First-principles data

Within DFT (PBEsol), Hg1 N1 Sc1 Zr2 (space group P4/mmm, tetragonal) is found to have an incompressibility of 148 GPa.
Ag1 Bi3 O6 (space group P2/m, monoclinic) (on the lattice of CuBi3O6) was studied in HSE06 hybrid DFT, where its calculated direct band gap equals 1.720 eV.
Within HSE06 hybrid DFT, Ti2C (space group Fd-3m) (remark: doubtful: it includes the strain energy of another functional's geometry) is found to have an E_f of -0.8 eV/atom.
SrCaPt3Zn (space group R3m) (at 15 GPa) was studied in DFT (PBEsol) (remark: without LO-TO splitting), where its ω_max(Γ) equals 292 1/cm.